Calculated properties

Task: estimate the WC result for Hf4Ni4Al2SbAs [I-4] (remark: doubtful: it includes the strain energy of another functional's geometry).
Answer: mixing enthalpy with respect to I4̄2d Hf₂Ni₂AlSb and I4̄2d Hf₂Ni₂AlAs 7.601 meV atom⁻¹